First-principles data

Task: estimate the r²SCAN result for trigonal Co$_{2}$NiRh in P3m1.
Answer: density of electronic states g(E) within roughly 0.2 eV on either side of the Fermi level 0.817 states/eV per atom, Fermi velocity averaged over the Fermi surface 3.569 10⁵ m/s, spin polarization near E$_{F}$ -57.93 % and largest on-site spin moment 1.930 Bohr magnetons

Task: estimate the r²SCAN result for a Si substitutional on O (SiO) in rock-salt barium monoxide in Fm$\bar{3}$m (12.5% Si doping).
Answer: cell length a 5.707 Å, average distance from the dopant site to its 6 nearest neighbors 3.031 Å and per-atom volume change ΔV/V$_{0}$ 9.084 %

Q: What does r2SCAN+D3(BJ)-ATM give for a Ti substitutional on Zn (TiZn) in gahnite (zinc aluminate) (substituted fraction x = 1/8)?
A: The total spin moment m$_{s}$ of the cell is 2 Bohr magnetons and the largest on-site spin moment is 1.406 Bohr magnetons.

Q: What does GGA-PBEsol give for the (10-10) surface of Ca2RuGa3 in P63/mmc (9.5 Å film)?
A: The workfunction is 2.75 eV.

Q: What does r²SCAN give for the (001) surface of CaPtGe in P21/c (3.5 Å film)?
A: The density of electronic states g(E) within roughly 0.2 eV on either side of the Fermi level is 0.311 states/eV per atom.

Task: estimate the GGA-PBEsol result for Ir substituting for Ag in Ag2CO3 in P21/m (25% Ir) (remark: doubtful: the moment doesn't fit the electron count, so bands are partly filled on this k-mesh).
Answer: calculated gap between the highest occupied and lowest unoccupied levels 0.000 eV

Q: What does r²SCAN give for a Cu substitutional on Ni ($\mathrm{Cu_{Ni}}$) in tetragonal NiV$_{7}$ in I4/mmm (substituted fraction x = 1/4)?
A: The cell length a is 4.166 Å, the lattice constant c is 11.86 Å, the average distance from the dopant site to its 8 nearest neighbors is 2.582 Å and the per-atom volume change ΔV/V$_{0}$ is 0.435 %.

Q: What does HSE give for the (010) surface of Cu2ZnSiS3Te in Cm (7.5 Å film)?
A: The average nearest-neighbor distance ⟨d$_{NN}$⟩ is 2.224 Å, the geometric slab thickness excluding atomic radii is 7.571 Å and the separation of the closest pair of atoms is 2.059 Å.

Task: estimate the HSE result for Al substituting for Ge (site 1 of 2) in LaGe2TaO8 in I-4 (1 in 4) (remark: doubtful: it includes the strain energy of another functional's geometry).
Answer: substitution energy E$_{sub}$ -0.77 eV

Q: What does r²SCAN give for a neutral vacant O site (VO) in rhombohedral UOF$_{4}$ (uranium oxide tetrafluoride) in R3m (supercell of 36 atoms)?
A: The total spin moment m$_{s}$ of the cell is 0.000 Bohr magnetons and the largest on-site spin moment is 1.035 Bohr magnetons.

Task: estimate the GGA-PBEsol result for the (110) surface of cubic CoMn$_{2}$Sn in F$\bar{4}$3m (8.4 Å thick).
Answer: average nearest-neighbor distance ⟨d$_{NN}$⟩ 2.512 Å, geometric slab thickness excluding atomic radii 8.152 Å and separation of the closest pair of atoms 2.442 Å

Task: estimate the GGA-PBEsol result for F substituting for O (next to 3 Hf and 3 Zr) in Hf3Zr9O4 in R32 (1 in 8).
Answer: substitution energy E$_{sub}$ 2.25 eV